Computed values

substrate-free Hf0.5Zr0.5O2 film 8 cation layers thick, cut parallel to the (100) plane of the tetragonal P42/nmc crystal, indexed on a 3.6 × 3.6 × 5.2 Å cell, Hf and Zr in alternate planes, with 1 × (3 O replaced by 2 N) on each face per 37 Å² cell by HSE06 on r2SCAN+rVV10 geometries (remark: not checked against measurements; it may have no barrier to the lower form; only metastable; the k-mesh can miss a band edge) → IP (surface with the higher vacuum level) 6.19 eV, ionization potential (IP) at the face with the lower vacuum level 5.95 eV, electron affinity of the surface with the higher vacuum level 1.82 eV, electron affinity relative to the lower of the film's two vacuum levels 1.58 eV, computed VBM–CBM gap (counting any surface states) 4.4 eV
M-phase (P21/c) Hf0.5Zr0.5O2 (-111) film with 6 layers of metal ions and vacuum on both sides, Hf and Zr in alternate planes, 2×1 cell, bare, doped with 2 La for Hf and 1 O vacancy per 88 Å² cell, dopants in the outermost cation layer by r2SCAN+rVV10 (remark: not checked against measurements; the k-mesh can miss a band edge) → IE (dopant-side face) 6.00 eV, far-side ionization potential (IP) 6.84 eV, dopant-side electron affinity 2.05 eV, EA (far face) 2.89 eV, computed VBM–CBM gap (counting any surface states) 4.0 eV